Computed values

Compound & Case & Theory & Remark & Result \\
\hline
initially bare wurtzite ZnO(10-10), after adsorbing 8.9 HCl per nm² & reaction HCl(g) → HCl(surface, split or whole), 1.34 nm² cell & (RPA+rSE)@PBEsol//r2SCAN+rVV10 & not checked against measurements; a rebuilt layer, which a real surface needn't reach & mean ΔE$_{rxn}$ from zero up to this coverage -1.53 eV \\
O adsorbed on clean Ru(0001), coverage 23.8 nm⁻² & reaction 1/2 O2(g) → O(surface), periodic surface cell, 0.76 nm² in area & r2SCAN+rVV10 & this method missed its lab check; a rebuilt layer, which a real surface needn't reach; r2SCAN+rVV10's magnetism here may be an artefact & mean ΔE$_{rxn}$ from zero up to this coverage -1.83 eV; mean energy of reaction for raising the coverage from 15.9 per nm² to this value -0.59 eV \\
F-exchanged β-Si$_3$N$_4$(0001) (initially 6.0 OH and 6.0 NH per nm², 0.7 OH per nm² replaced by F) & reaction OH(surface) + 1/2 F2(g) → F(surface) + 1/2 O2(g) + 1/2 H2(g), periodic surface cell, 1.50 nm² in area & HSE06//r2SCAN+rVV10 & not checked against measurements; the starting surface has a lower form & mean ΔE$_{rxn}$ from zero up to this coverage -0.65 eV \\
Cl adsorbed on clean Ir(111), coverage 3.9 nm⁻² & reaction Cl(g) → Cl(surface), periodic surface cell, 0.76 nm² in area & r2SCAN+rVV10 & this method missed its lab check & mean ΔE$_{rxn}$ from zero up to this coverage -3.30 eV \\
S adsorbed on clean Cu(110), coverage 2.8 nm⁻² & reaction S(g) → S(surface), periodic surface cell, 0.72 nm² in area & RPBE//r2SCAN+rVV10 & r2SCAN+rVV10 missed its lab check & mean ΔE$_{rxn}$ from zero up to this coverage -4.31 eV \\
rearranged form of bare monoclinic HfO2(001), after replacing 11.4 O per nm² by 2 F each & reaction O(surface) + 2 HF(g) → 2 F(surface) + H2O(g), 1.05 nm² cell & HSE06//r2SCAN+rVV10 & not checked against measurements; a rebuilt layer, which a real surface needn't reach & mean ΔE$_{rxn}$ from zero up to this coverage -1.69 eV; mean energy of reaction for raising the coverage from 8.5 per nm² to this value -1.20 eV \\
rearranged form of amorphous Al2O3 with OH, after replacing 5.4 OH per nm² by Cl & reaction OH(surface) + HCl(g) → Cl(surface) + H2O(g), 1.11 nm² cell & HSE06//r2SCAN+rVV10 & not checked against measurements; a rebuilt layer, which a real surface needn't reach; one patch of a glass that a learned potential made & mean ΔE$_{rxn}$ from zero up to this coverage -0.03 eV; mean energy of reaction for raising the coverage from 3.6 per nm² to this value 0.29 eV \\
N adsorbed on clean Mo(110), coverage 10.7 nm⁻² & reaction NH3(g) → N(surface) + 3/2 H2(g), periodic surface cell, 0.84 nm² in area & RPBE//r2SCAN+rVV10 & r2SCAN+rVV10 missed its lab check; a rebuilt layer, which a real surface needn't reach & mean ΔE$_{rxn}$ from zero up to this coverage -0.22 eV \\
fluorinated bixbyite In2O3(111), with 3.4 bridging F per nm², after replacing 0.6 O per nm² by 2 F each & reaction O(surface) + F2(g) → 2 F(surface) + 1/2 O2(g), 1.78 nm² cell & rev-vdW-DF2//r2SCAN+rVV10 & not checked against measurements & mean ΔE$_{rxn}$ from zero up to this coverage -4.28 eV \\
a-SiO$_2$ with free OH groups (restructured, HF uptake of 5.5 molecules nm⁻²) & reaction HF(g) → HF(surface, split or whole), periodic surface cell, 1.45 nm² in area & rev-vdW-DF2//r2SCAN+rVV10 & not checked against measurements; a rebuilt layer, which a real surface needn't reach; its edge-sharing tetrahedra may be unusually reactive; one patch of a glass that a learned potential made & mean ΔE$_{rxn}$ from zero up to this coverage -1.14 eV; mean energy of reaction for raising the coverage from 4.1 per nm² to this value -0.63 eV \\
OH-covered anatase TiO$_2$(001) with 4.7 nm⁻² on-top OH, after one-for-one F-for-OH exchange of 4.7 OH nm⁻² & reaction OH(surface) + 1/2 F2(g) → F(surface) + 1/2 O2(g) + 1/2 H2(g), periodic surface cell, 1.28 nm² in area & RPBE//r2SCAN+rVV10 & not checked against measurements & mean ΔE$_{rxn}$ from zero up to this coverage -0.80 eV \\
Si(110) bearing one H per top Si atom, following adsorption of 4.8 H per nm² & reaction H(g) → H(surface), periodic surface cell, 1.25 nm² in area & HSE06//r2SCAN+rVV10 & r2SCAN+rVV10 missed its lab check on metals; a rebuilt layer, which a real surface needn't reach & mean ΔE$_{rxn}$ from zero up to this coverage -2.19 eV \\
initially bare TiN(100), after adsorbing 11.2 H per nm² & reaction H(g) → H(surface), 0.71 nm² cell & RPBE//r2SCAN+rVV10 & not checked against measurements; a rebuilt layer, which a real surface needn't reach & mean ΔE$_{rxn}$ from zero up to this coverage -2.16 eV \\
bare 2×1-reconstructed diamond(100), dimers symmetric, following fluorine adsorption to 19.8 × 10¹⁴ cm⁻² & reaction HF(g) → F(surface) + 1/2 H2(g), periodic surface cell, 1.01 nm² in area & RPBE//r2SCAN+rVV10 & r2SCAN+rVV10 missed its lab check on metals; a rebuilt layer, which a real surface needn't reach; r2SCAN+rVV10's magnetism here may be an artefact; this coverage is unstable against its neighbours, or a lower structure was missed & mean ΔE$_{rxn}$ from zero up to this coverage 0.10 eV \\
RuAl(110) slab, initially bare, with Br surface coverage of 1.0 atoms per square nanometre & reaction 1/2 Br2(g) → Br(surface), periodic surface cell, 1.00 nm² in area & rev-vdW-DF2//r2SCAN+rVV10 & r2SCAN+rVV10 missed its lab check; r2SCAN+rVV10's magnetism here may be an artefact & mean ΔE$_{rxn}$ from zero up to this coverage -2.16 eV \\
Si$_{0.5}$Ge$_{0.5}$(100)-(2×1), with one H on each dimer atom, after replacing 3.3 H per nm² by F & reaction H(surface) + HF(g) → F(surface) + H2(g), periodic surface cell, 1.23 nm² in area & (RPA+rSE)@PBEsol//r2SCAN+rVV10 & r2SCAN+rVV10 missed its lab check on metals; one random arrangement of the alloy & mean ΔE$_{rxn}$ from zero up to this coverage -1.15 eV \\